Simulation summary

PdPt2Si2 (space group P4/mbm, tetragonal) | r²SCAN | density 12.79 g cm⁻³ | mean nearest-neighbor separation 2.530 Å | lattice parameter a 6.859 Å | unit-cell edge length c 3.052 Å | average bond length from Pt to its 13 closest atoms 2.786 Å
Ti4Mn16Al3Ga (space group P-43m, cubic) | r²SCAN | density 7.005 g cm⁻³ | mean nearest-neighbor separation 2.466 Å | lattice parameter a 6.615 Å | average bond length from Al to its 16 closest atoms 2.772 Å | average bond length from Ga to its 16 closest atoms 2.771 Å
ScNi5 (space group Cmmm, orthorhombic) | GGA-PBEsol | density 7.597 g cm⁻³ | mean nearest-neighbor separation 2.410 Å | average bond length from Sc to its 18 closest atoms 2.931 Å
W4Se2STe5 (space group Cm, monoclinic) | r²SCAN+rVV10 | density 9.095 g cm⁻³ | mean nearest-neighbor separation 2.582 Å | lattice parameter a 28.48 Å | b 3.436 Å | unit-cell edge length c 5.943 Å | β (conventional cell) 101.0 °